Q: What does WC give for monoclinic Ti₂PtNiSi₄ [No. 6]?
A: The mean density of states in a window of roughly ±0.2 eV centred on EF is 0.374 states/eV per atom.

Task: estimate the GGA-PBE result for Al3GaSb2As2 [Fmm2].
Answer: mean atomic volume 27 Å³ per atom

Task: estimate the MACE-MPA-0+D3(BJ) (machine-learned potential) result for tetragonal GeO₂ [No. 136] (fixed TiO₂ cell).
Answer: bulk elastic modulus 127 GPa
Experiment gives unstrained GeO2 (rutile, P42/mnm) a bulk modulus of 258.85 GPa (293 K, adiabatic, Hill average of single-crystal constants, ultrasonic pulse).

Q: What does GGA-PBEsol give for cubic Ru₅Cu₃ [No. 229] (under 4 GPa)?
A: The unit-cell parameter a is 5.880 Å, the ρ is 11.37 g/cm^3, the mean nearest-neighbor separation is 2.546 Å, the shortest Ru–X distance (X in the first shell) is 2.546 Å, the d_max from Ru to its first coordination shell is 2.546 Å and the ΔV/V0 is -1.490 %.

Q: What does BLYP give for tetragonal Ca₂CdNiO₆ [No. 123] (fixed Ca₂CuNiO₆ cell)?
A: The mean density of states in a window of roughly ±0.2 eV centred on EF is 0.746 states/eV per atom and the spin polarization near the Fermi level is -47.31 %.

Task: estimate the GGA-PBEsol result for rhombohedral PdAu [No. 166] (+1% (0001) biaxial strain).
Answer: εzz (z normal to the (0001) plane) -0.992 %

Q: What does GGA-PBE give for orthorhombic WMoGe₂Si₂ [No. 38] (+1% (001) biaxial strain) (remark: doubtful)?
A: The mean density of states in a window of roughly ±0.2 eV centred on EF is 0.147 states/eV per atom.

Q: What does PW91 give for monoclinic Y₃In₂Al₃N₈ [No. 8] (-1.6% (001) biaxial strain) (remark: doubtful)?
A: The orientationally averaged effective hole mass (harmonic average) is 0.665 m₀.

Q: What does PBE+D3(BJ) give for trigonal HfVPtTe₆ [No. 156]?
A: The mean atomic volume is 26 Å³ per atom.

Q: What does B3LYP give for trigonal ScGaAl₂N₄ [No. 156]?
A: The theoretical Eg is 4.5 eV.

Q: What does PET-OMat-S (machine-learned potential) give for monoclinic HfNbGe₂Si₂ [No. 5]?
A: The mean atomic volume is 16 Å³ per atom.

Task: estimate the r²SCAN+rVV10 result for RuIr3Ni2Si3 [P3m1] (-3% uniaxial strain along [0001]).
Answer: mean density of states in a window of roughly ±0.2 eV centred on EF 0.659 states/eV per atom